Computed values

| crystal | space group | case | functional | result |
|---|---|---|---|---|
| ordered Sn$_{0.1}$Ge$_{0.9}$ | Imm2 | - | GFN1-xTB (tight binding) | volume 25.0 Å³/atom |
| Li6AsO5Cl | F-43m | - | GGA-PBEsol | lattice constant a 8.390 Å; density 2.610 g/cm³; mean distance to the nearest neighbour 1.928 Å; shortest distance from Li to its first shell of neighbours 1.933 Å; longest distance from Li to its first shell of neighbours 1.958 Å |
| K$_{4}$ZnP$_{2}$ | C222$_{1}$ | +1.5% biaxial strain in the (001) plane | HSE06@PBE | calculated band gap 1.75 eV |
| Si$_{2}$CSn | Pmm2 | at 3 GPa | GGA-PBEsol | density of states within about 0.2 eV of the Fermi level 0.248 states/eV per atom; mean Fermi velocity 8.732 10⁵ m/s |
| MgAl$_{3}$ | Cmmm | - | GGA-PBEsol | density of states within about 0.2 eV of the Fermi level 0.376 states/eV per atom; shear modulus (Hill average) 34.62 GPa; Young's modulus (Hill average) 88.97 GPa; Poisson's ratio (Hill average) 0.285; longitudinal speed of sound in a polycrystal 6.793 km/s; transverse speed of sound in a polycrystal 3.726 km/s |
| ordered Hf$_{0.25}$Zr$_{0.75}$O$_{2}$ | P$\bar{4}$m2 | -3% uniaxial strain along [001] | GGA-PBE | energy relative to the unstrained cell 9.170 meV/atom; uniaxial stress, positive in tension -8.807 GPa |
| PbAl$_{2}$ZrO$_{6}$ | Imm2 | -4.5% biaxial strain in the (010) plane | PW91 | calculated band gap 2.30 eV |
| Al2CO | P-6m2 | - | GGA-PBE | calculated smallest direct gap 1.720 eV |